Computed values

crystal, symmetry, functional, remark, top zone-centre optical mode [cm⁻¹]
InGa₅P₅Sb, P3m1, GFN1-xTB (tight binding), without LO-TO splitting, 365